Computed values

- beta-Si3N4, Ag interstitial, lowest-energy structure on the migration pathway: HSE (remark: not checked against measurements) relaxation volume ΔV_rel of the 0 charge state 4.9 Å^3
- bare Ir(111), reaction AlHMe2 → AlMe2* + H* (dissociative adsorption), 1.02 nm² cell: r2SCAN+rVV10 (remark: this method missed its lab check on barriers; a higher saddle may lie on the way; other bonds change too; the saddle covers only a later part of the step; the saddle may be that of another motion) activation energy for the back reaction 0.20 eV
- Si(100)(2×1) with two F atoms per dimer (one on each Si), etch step (*Ge)(*Si)SiF2 + HF(g) → (*Ge)SiF3 + *SiH (HF breaking the Si-Si back bond; once the site has reacted with 1 F2; Ge in place of one of the site's Si neighbours), simulation cell of 1.18 nm²: transition-state theory on RPBE//r2SCAN+rVV10 (remark: r2SCAN+rVV10 missed its lab check on barriers) log10 of the reaction rate per free site in s⁻¹ from the gas phase at 1 Torr and 25 °C -20.2, log10 of the reaction rate per free site in s⁻¹ from the gas phase at 1 Torr and 250 °C -10.4, log10 of the reaction rate per free site in s⁻¹ from the gas phase at 1 Torr and 600 °C -5.0
- elementary step CH3CH2CH2CH3* + * → CH3CH2CH2CH2* + H* on Ru(0001): rev-vdW-DF2 (remark: this method missed its lab check) forward barrier Ea,fwd, referenced to the adsorbed reactant 0.64 eV, TS energy vs. gas-phase reactant 0.11 eV
- H elimination from adsorbed cyclo[CH(SiH)CHCHCHCH] to adsorbed cyclo[CH(Si)CHCHCHCH] plus adsorbed H on the Si-terminated NiSi2(111) surface: harmonic transition-state theory on rev-vdW-DF2 (remark: this method missed its lab check on barriers) log10 of the rate constant of the forward reaction in s⁻¹ at 200 °C 6.1, log10 of the rate constant of the forward reaction in s⁻¹ at 300 °C 7.3, log10 of the rate constant of the forward reaction in s⁻¹ at 400 °C 8.2, 300 °C reverse rate constant per site at unit coverages, log10(k/s⁻¹) 8.4
- the first transition state in the aqueous cleavage of the Si-O bond of SiH2(SiH3)-OH (a cluster model of silicon) by HF, 3 further explicit waters, etchant at 1 mol/L, associative path; at this point: Si-F forms and 2 H transfers: B3LYP-D4/C-PCM d(Si–O) for the bond to the leaving group 1.780 angstrom, abs(ν_imag) 564 cm-1, d(Si–F) of the forming bond 1.968 angstrom, angle θ between the incipient bond and the bond to the leaving group (LG) 172 degrees
- the gas-phase dissociation SMe → H2CS + H, parent molecule: methanethiyl radical: r2SCAN-D4//ωB97X-D3(BJ) (remark: not checked against measurements) energy required to break the bond at T = 0 K 2.34 eV
- alpha-Al2O3, Al-site Sr, q = -1, Sr displaced from the lattice site, without electron-phonon scattering, isotropic average: PBEsol (partly with r2SCAN force constants) + T-matrix and Boltzmann transport (remark: the same calculation in r2SCAN missed its lab check on dopants that give free carriers; the defect's scattering is probably a little low) kL (300 K, defect conc. 1e17 cm⁻³) 36.4 W/m-K, lattice thermal conductivity at room temperature for a defect concentration of 1 × 10¹⁸ cm⁻³ 36.2 W/m-K, lattice thermal conductivity at room temperature for a defect concentration of 1 × 10¹⁹ cm⁻³ 34.4 W/m-K, lattice thermal conductivity κL (300 K, 1e20 defects/cm³) 26.0 W/m-K, kL (300 K, defect conc. 1e21 cm⁻³) 12.7 W/m-K
- single gas-phase pair of neutral Rh and Hg atoms, energies in the center-of-mass system, classical scattering by the repulsive branch of the lowest state identified: scalar-relativistic CCSD(T) (remark: not checked against measurements) momentum transfer cross-section σmt at a collision energy of 100 eV 5.57 Å²
- single gas-phase pair of neutral Cu and In atoms, lowest-energy state found, with respect to the isolated atoms: scalar-relativistic r2SCAN (remark: not checked against measurements) interaction energy at a separation of 2.2 Å -1.908 eV
- a-InGaZnO4 (low density, 4.75 g/cc), Ga atom (bonded to 5 O; 2.97 Å from the defect) at interstitial H (charge -1; as H on metal; nearest metals In at 1.8 Å, Ga at 3.0 Å, Ga at 3.0 Å, In at 3.0 Å and Zn at 3.1 Å): r²SCAN (remark: such values missed their lab check; a learned potential made the glass; usually not the lowest form at this charge) ⁷¹Ga quadrupole coupling C_Q (eQV_zz/h) -18.7 MHz, asymmetry parameter of the nuclear quadrupole interaction 0.43
- bixbyite In2O3 (Ia-3), Ga on In's site next to a vacancy of In, charge 0, spin 1/2, on the In site with 6 O at a mean 2.19 Å and the In site with 6 O at a mean 2.19 Å, about C1 symmetry, nucleus: In with 6 O at 2.13 to 2.45 Å, 2.45 Å from the atom with the most spin: HSE (remark: the isotropic part lacks core polarization) ¹¹⁵In isotropic hyperfine constant -32.0 MHz, axial hyperfine parameter b for indium-115 (with A∥ = a + 2b) 0.60 MHz